B3PW91 predicts that KTlBa₂Br₆ (R3) has a calculated min. direct gap of 5.716 eV.